Computed values

Ba2Ag5BiS6 [C2/m], P substituting for S (next to 1 Ag, 3 Ba and 2 Bi), 1 in 18
functional: AM05
remark: doubtful: it includes the strain energy of another functional's geometry
substitution energy E_sub: 1.87 eV

TaHf4Sb4 [I4/m, tetragonal]
functional: PET-MAD-S 1.6 (machine-learned potential)
bulk modulus B: 48 GPa

In4P3As, (11-20) slab, ~10 Å slab cut parallel to {110} of the cubic parent structure, with Sb occupying the outermost As sites
functional: BEEF-vdW
computed band-gap energy: 1.03 eV

ZnBeS2 [Pna21, orthorhombic]
functional: HISS
computed largest eigenvalue gap in the neighborhood of the Fermi level: 5.153 eV
computed HOMO-LUMO gap: 5.153 eV